Simulation summary

When IrFeCaP₂ (space group I4̄m2, #119) is calculated with r2SCAN, the density of states within about 0.2 eV of the Fermi energy is 0.316 states/eV per atom. When the AlNiGe(110) surface (space group F4̄3m, #216) (film 3.9 angstroms in thickness) is calculated with r2SCAN+rVV10, the density of states within about 0.2 eV of the Fermi energy is 0.429 states/eV per atom. When the ZrPS(100) surface (space group P4/nmm, #129) (film 8.9 angstroms in thickness) is calculated with r2SCAN+SOC, the density of states within about 0.2 eV of the Fermi energy is 0.511 states/eV per atom. We ran r2SCAN on a film with its surfaces parallel to the (110) planes of AgY₂Mg (with a thickness of about 10 Å) and found that its density of states within about 0.2 eV of the Fermi energy is 0.957 states/eV per atom. We ran HSE06+D3(BJ) on SnTaHfSe₆ (space group Cm, #8) and found that its density of states within about 0.2 eV of the Fermi energy is 0.194 states/eV per atom. We ran PBEsol on PrNaS₂ (space group R3̄m, #166) and found that its density of states within about 0.2 eV of the Fermi energy is 1.986 states/eV per atom, its avg. Fermi velocity v_F is 0.465 10⁵ m/s, its near-E_F spin polarization is 100 % and its maximum site-projected spin moment is 1.899 Bohr magnetons. We ran MGGAC on the RuLaMg(101̄0) surface (space group P6̄2m, #189) (film 6.3 angstroms in thickness) and found that its density of states within about 0.2 eV of the Fermi energy is 0.600 states/eV per atom. When the Mo₅W₄Nb(110) surface (space group P4/mmm, #123) (film 8.9 angstroms in thickness) is calculated with HSEsol, the density of states within about 0.2 eV of the Fermi energy is 0.553 states/eV per atom. We ran WC on a film with its surfaces parallel to the (010) planes of Zn₂AuCa (film thickness ~10 Å, plane indexed on the ordered lattice) and found that its density of states within about 0.2 eV of the Fermi energy is 0.531 states/eV per atom. We ran SG4 on a film with its surfaces parallel to the (112̄0) planes of Y₃C₂ (thickness of about 7 Å, with substitution of the outermost Y by Lu) and found that its density of states within about 0.2 eV of the Fermi energy is 0.403 states/eV per atom. We ran LDA on the CoMn(100) surface (space group Pmma, #51) (film 7.8 angstroms in thickness) and found that its density of states within about 0.2 eV of the Fermi energy is 1.437 states/eV per atom. We ran HSE06 on Hf3TiAs4 (space group P3m1) and found that its density of states within about 0.2 eV of the Fermi energy is 0.229 states/eV per atom. We ran r2SCAN+SOC on the Nb₄TaSi₃(100) surface (space group I4/mcm, #140) (film 10.0 angstroms in thickness) and found that its density of states within about 0.2 eV of the Fermi energy is 0.736 states/eV per atom. We ran rMS-RPBEl on ZnCu₂Sr₂ (space group Immm, #71) and found that its density of states within about 0.2 eV of the Fermi energy is 0.499 states/eV per atom. When the (100) surface of TiPt7 (space group I4/mmm) (7.8 Å film) is calculated with r2SCAN, the density of states within about 0.2 eV of the Fermi energy is 0.905 states/eV per atom. When the ZnAu₅Sr(100) surface (space group I4̄m2, #119) (film 3.6 angstroms in thickness) is calculated with HSE06, the density of states within about 0.2 eV of the Fermi energy is 0.312 states/eV per atom.